With AM05, we obtain for K2LuInO4 (space group P2/m) a mean clamped-ion dielectric constant of 3.804 and a directionally averaged long-wavelength refractive index of 1.950. Calculations on KNaLi2Be4Sb2P2 (space group Cm) with r2SCAN (remark: doubtful) yield a mean clamped-ion dielectric constant of 8.176 and a directionally averaged long-wavelength refractive index of 2.859. With PBEsol, we obtain for Ba2BiSbO6 (space group C2/m) (+2% uniaxial strain along [100]) a mean clamped-ion dielectric constant of 5.541 and a directionally averaged long-wavelength refractive index of 2.354. With PBEsol, we obtain for Cs4Ca2TeS3 (space group Cm) a mean clamped-ion dielectric constant of 3.798 and a directionally averaged long-wavelength refractive index of 1.949. With PBEsol, we obtain for LuSc3S4F4 (space group I4mm) (remark: doubtful) a mean clamped-ion dielectric constant of 8.093 and a directionally averaged long-wavelength refractive index of 2.845. Calculations on RbTlAu2I4 (space group I222) with PBEsol yield a mean clamped-ion dielectric constant of 5.564 and a directionally averaged long-wavelength refractive index of 2.359. Calculations on SnGe4O9 (space group C2) with PBEsol yield a mean clamped-ion dielectric constant of 4.154 and a directionally averaged long-wavelength refractive index of 2.038. With r2SCAN, we obtain for Cd3Al2Se6 (space group R3) a mean clamped-ion dielectric constant of 5.612 and a directionally averaged long-wavelength refractive index of 2.369. Calculations on BeZnTe2 (space group Pmn21) with PBEsol yield a mean clamped-ion dielectric constant of 8.262 and a directionally averaged long-wavelength refractive index of 2.874. Calculations on K2BeGeTe4 (space group I-4) (biaxial ε_∥ = +3%, (001) plane) with SOGGA11 yield a mean clamped-ion dielectric constant of 7.131 and a directionally averaged long-wavelength refractive index of 2.670. With PBEsol, we obtain for GaAl3As3Sb (space group Pmm2) (remark: doubtful) a mean clamped-ion dielectric constant of 11.38, a κ_l,avg (300 K) of 27.22 W/(m K), an average lattice thermal conductivity of the isotopically pure crystal at 300 K of 27.53 W/(m K) and a directionally averaged long-wavelength refractive index of 3.373. Calculations on Sr3Be3Sb2AsH3 (space group R3) with r2SCAN+D3(BJ)-ATM yield a mean clamped-ion dielectric constant of 8.309 and a directionally averaged long-wavelength refractive index of 2.882. Calculations on BaAlInO4 (space group P63) with LDA yield a mean clamped-ion dielectric constant of 3.440, a directionally averaged long-wavelength refractive index of 1.855 and an optical birefringence (extraordinary minus ordinary) of -0.054. With BLYP+U, we obtain for ZnAl2GeN4 (space group I-42m) a mean clamped-ion dielectric constant of 4.890, a directionally averaged long-wavelength refractive index of 2.211 and an optical birefringence (extraordinary minus ordinary) of 0.006. With r2SCAN, we obtain for PtBr2 (space group P21/c) a mean clamped-ion dielectric constant of 5.872 and a directionally averaged long-wavelength refractive index of 2.423. With r2SCAN, we obtain for PTaO4 (space group Amm2) a mean clamped-ion dielectric constant of 3.776 and a directionally averaged long-wavelength refractive index of 1.943. With PBEsol, we obtain for La2GeCN4F2 (space group C2/m) a mean clamped-ion dielectric constant of 4.936 and a directionally averaged long-wavelength refractive index of 2.222. With PBEsol, we obtain for Ba3CaH4N4 (space group I4mm) a mean clamped-ion dielectric constant of 5.111 and a directionally averaged long-wavelength refractive index of 2.261. With r2SCAN, we obtain for InGaN2 (space group P2/m) (remark: doubtful) a mean clamped-ion dielectric constant of 8.383 and a directionally averaged long-wavelength refractive index of 2.895. Calculations on Cs2PbZn2Te4 (space group C2/m) with PBEsol (remark: doubtful) yield a mean clamped-ion dielectric constant of 8.018 and a directionally averaged long-wavelength refractive index of 2.832. Calculations on CaZnTa2N2O4 (space group I-42m) with r2SCAN+D3(BJ) yield a mean clamped-ion dielectric constant of 7.825 and a directionally averaged long-wavelength refractive index of 2.797. With PBEsol, we obtain for MgPbSe2 (space group P-3m1) (remark: doubtful) a mean clamped-ion dielectric constant of 11.73 and a directionally averaged long-wavelength refractive index of 3.424. Calculations on KO2Cl (space group Cmcm) with PBEsol yield a mean clamped-ion dielectric constant of 2.638 and a directionally averaged long-wavelength refractive index of 1.624. With PBEsol, we obtain for CsRbNaAlH6 (space group F-43m) a mean clamped-ion dielectric constant of 3.711, a directionally averaged long-wavelength refractive index of 1.926 and an optical birefringence (extraordinary minus ordinary) of 0.000.